Calculated properties

With HISS, we obtain for MoPt3 (R-3m) a computed energy gap of 0.0 eV.
With HSE, we obtain for Ce2CN2O2 (P-3m1) (remark: doubtful) a computed energy gap of 2.3 eV.
Calculations on AlGa3Sn4S4 (Pm) with r2SCAN+rVV10+SOC yield a computed energy gap of 0.0 eV.
Calculations on YCuO3 (R-3c) ((0001) biaxial strain, ε∥ = +1.6%, ε⊥ = 0) with HSE12s yield a computed energy gap of 0.0 eV.
With HSE, we obtain for LaFeO3 (Imma) (+1.6% biaxial strain in the (001) plane) (remark: doubtful) a computed energy gap of 1.9 eV.
With HSE, we obtain for Y2O2Te (I4/mmm) a computed energy gap of 1.7 eV.
Calculations on La2Ir3CuGa4 (P-4m2) ((110) in-plane biaxial strain of -1%) with GGA-PBEsol yield a computed energy gap of 0.0 eV.
When Cr5B3 (I4/mcm) at ambient pressure is measured, the band gap is 0 eV (metallic, no gap). Calculations on Cr5B3 (I4/mcm) (at 6 GPa) with GGA-PBEsol yield a computed energy gap of 0.0 eV.